Simulation summary

rev-vdW-DF2 predicts that the reaction Mo(N(CH3)2)2* → Mo(N(CH3)2)* + N(CH3)2* on Si-terminated hexagonal MoSi2(10-11) (remark: this method missed its lab check; only an estimate, as no saddle converged) has an activation barrier from the adsorbed reactant of 0.43 eV.
DD-PBE0 on r2SCAN geometries predicts that an In atom dissolved interstitially in amorphous Ta₂O₅ (charge +2, Fermi level at mid-gap, mean over cells' lowest sites) (remark: not checked against measurements; a learned potential made the glass) has a solution energy (against a free In atom) of -2.91 eV.